hexagonal SiWZr (P-62m, no. 189) was studied in PBEsol, where its bulk modulus equals 201 GPa. Within r²SCAN, Ti2WIn (Fm-3m) is found to have a bulk modulus of 159 GPa. Within r²SCAN, tetragonal BiGaGe₇O₁₈ (P4₂nm, no. 102) is found to have a bulk modulus of 228 GPa. Within r²SCAN, monoclinic B₃Hf₁₈Mo₈ (C2/m, no. 12) is found to have a bulk modulus of 152 GPa. Within r²SCAN, orthorhombic B₃Ho (Pmc2₁, no. 26) is found to have a bulk modulus of 169 GPa. CaY6Te8 (Fm-3m) was studied in r2SCAN+rVV10, where its bulk modulus equals 58 GPa. orthorhombic In₂PtSr (Cmcm, no. 63) was studied in r²SCAN, where its bulk modulus equals 60 GPa. NaTh2B3N6 (C2/c) was studied in PBEsol, where its bulk modulus equals 150 GPa. Within r²SCAN, L10 CoNi (P4/mmm, no. 123) is found to have a bulk modulus of 224 GPa. Within r²SCAN, perovskite-type BRh₃Y (Pm-3m, no. 221) is found to have a bulk modulus of 193 GPa. orthorhombic In₂N₄SnZn (Pmn2₁, no. 31) was studied in r²SCAN, where its bulk modulus equals 145 GPa. tetragonal RuV₂W₂ (I4/mmm, no. 139) was studied in r²SCAN, where its bulk modulus equals 276 GPa.